Simulation summary

Formula  Symmetry  Method  V/N [Å³ per atom]
GaNiSe2  #38  MACE-MPA-0 (machine-learned potential)  21.3
VNi7  P-6m2  SevenNet-l3i5 (machine-learned potential)  10.9